Calculated properties

Crystal & Space group & Functional & Result \\
\hline
KMgPO₄ & No. 14 & DFT (r2SCAN) & theoretical band gap 5.38 eV \\
CuNiO2 & C2/m & r2SCAN+U & density 6.65 g/cm³; energy above competing phases 26 meV/atom \\